First-principles data

* amorphous indium gallium zinc oxide with an atomic ratio of In:Ga:Zn = 1:1:2, O atom (bonded to 1 Ga and 2 Zn; 2.87 Å from the defect) at an O vacancy (charge +2; the missing O was bonded to 1 Ga and 3 Zn; nearest metals Zn at 1.7 Å, Zn at 2.4 Å, Ga at 2.4 Å, Zn at 3.0 Å and Ga at 3.3 Å): r²SCAN (remark: such values missed their lab check; a learned potential made the glass; includes a lasting rearrangement of the glass) ¹⁷O QCC (C_Q) 4.49 MHz, asymmetry parameter η of the electric field gradient tensor 0.47